Calculated properties

crystal; space group; case; method; remark; result; experiment
Zr3TaSi4 (zirconium tantalum silicide); Pm; -; PBEsol; -; "electronic DOS in a window of about ±0.2 eV centered on the Fermi energy 0.398 states/eV per atom; Hill-averaged shear modulus GH 102.2 GPa; aggregate Young's modulus Y (VRH) 254.2 GPa; Poisson's ratio (Hill) 0.244; longitudinal sound speed in the polycrystalline material 6.529 km s⁻¹; aggregate shear-wave velocity VS 3.799 km s⁻¹"; -
sulfur dioxide (SO2); P2_12_12_1; +3% shear, axes [001] and [010]; HSE06+D3; -; lowest zone-center optical phonon frequency (negative if imaginary) 47.45 cm-1; -
Au2BrI; P-421m; -; LDA; without LO-TO splitting; highest-frequency Γ mode without LO–TO splitting 233 cm-1; -
Pb3Sn3S4Se2; P3m1; +2% uniaxial strain along [0001], other dimensions held; LDA; doubtful: the k-points may have missed a band edge, or a crossing of bands; theoretical min. direct gap 0.435 eV; -
NiAs-type barium oxide; -; -; PBEsol; -; ΔHf -2.6 eV/atom; BaO (cubic, Fm-3m): formation enthalpy -558.1 kJ/mol (293 K)
SnGaAlMgAs4; I-4; under an applied pressure of 1 GPa; HSE06; -; lowest zone-center optical phonon frequency (negative if imaginary) 74.95 cm-1; -
orthorhombic indium vanadate; -; (100) in-plane biaxial strain of +1.5%; PBEsol; -; "ΔE vs. the undeformed cell 2.098 meV atom⁻¹; avg. in-plane stress (+ = tension) 1.632 GPa"; -
MgZnSe2; Pmc21; -; PET-MAD-S 1.6 (machine-learned potential); without LO-TO splitting; highest-frequency Γ mode without LO–TO splitting 297 cm-1; -
Mg4K2Cs2SbAs3; I4mm; (001) in-plane biaxial strain of -0.75%; PBEsol; -; lowest zone-center optical phonon frequency (negative if imaginary) 51.33 cm-1; -
CaPdAlSi2 (calcium palladium aluminum silicide); I-4m2; (100) in-plane biaxial strain of +2.4%; r2SCAN; without LO-TO splitting; highest-frequency Γ mode without LO–TO splitting 401 cm-1; -
Ba6HfO8; Fm-3m; -; r2SCAN; -; static dielectric constant κ 23; -
Zr2N (zirconium nitride); I4_1/amd; (001) in-plane biaxial strain of +4.5%; r2SCAN+SOC; -; V/N 17 Å3/atom; -
NaKO6At2; R3; -; HSE06; doubtful: two programs disagree under PBEsol; theoretical energy gap 2.9 eV; -
cinnabar-type mercury selenide; -; -; M08-SO; -; theoretical energy gap 3.0 eV; HgSe (F-43m): band gap 0.0 eV (zero-gap material)
Cu2ZrSeS2; Cm; -; PET-OMAD-S+D3(BJ) (machine-learned potential); -; V/N 18 Å3/atom; -
Zn2BeS2Se; P3m1; -; PBEsol; -; Debye temperature (elastic) 368.7 K; -
Zr5Pt3; P-4m2; -; PBEsol; -; K0 163 GPa; -
intermetallic MoNi3Al2; P4/mmm; -; PET-OMat-S (machine-learned potential); -; ΔHf -0.4 eV/atom; -
Ta4Nb4SiGe3; Amm2; -; PBEsol; -; V/N 17 Å3/atom; -
Zr2RuSi2 (zirconium ruthenium silicide); Immm; +1% [001] uniaxial strain, lateral dimensions fixed; HSE06; -; lowest zone-center optical phonon frequency (negative if imaginary) 146.7 cm-1; -
intermetallic BaCaCd2Ag2; P-3m1; -; PBEsol; -; ΔHf -0.3 eV/atom; -
intermetallic MoRu2Ni2; I4mm; +1.5% shear, axes [001] and [110]; LDA; -; theoretical energy gap 0.0 eV; -
Ca2Al2Se5; P-3m1; +0.5% biaxial strain in the (0001) plane; HISS; -; theoretical energy gap 2.1 eV; -
Zn4S2SeTe; Cm; at the lattice parameters of Sn4S2SeTe; HSE06; -; theoretical energy gap 1.8 eV; -
geikielite (magnesium titanate); -; (11-20) in-plane biaxial strain of +3%; PBEsol; -; "ΔE vs. the undeformed cell 16.36 meV atom⁻¹; avg. in-plane stress (+ = tension) 8.198 GPa"; -
Sn4S6TeSe; P1; -; r2SCAN+D3(BJ); -; average distance d_avg from Te to the 3 nearest atoms 2.858 Å; -
Ti2HgI4 (titanium mercury iodide); C2/m; -; PBEsol; -; K0 14 GPa; -
NiAl4Si (nickel aluminum silicide); P4/mmm; at the lattice parameters of PtAl4Si; HSE06; -; lowest zone-center optical phonon frequency (negative if imaginary) 141.9 cm-1; -
intermetallic TiRhCuGa; F-43m; (111) in-plane biaxial strain of -1.2%; HSE06; -; lowest zone-center optical phonon frequency (negative if imaginary) 101.9 cm-1; -
Ir3Pb2Al; P4/mmm; on the lattice of Ir3Ga2Al; r2SCAN-L; -; electronic DOS in a window of about ±0.2 eV centered on the Fermi energy 0.781 states/eV per atom; -
ScAuS2 (scandium gold sulfide); R-3m; -; PBEsol; -; ΔHf -1.2 eV/atom; -
ordered Cd0.75Hg0.25Se; P3m1; -; r2SCAN; -; "lowest zone-center optical phonon frequency (negative if imaginary) 21.45 cm-1; mean phonon thermal conductivity κph at a temperature of 300 K 1.853 W/m-K; κph(300 K) perpendicular to the c axis 2.088 W/m-K; κL along the c axis at 300 K 1.383 W/m-K; average κL at 300 K (isotopically pure) 1.874 W/m-K"; -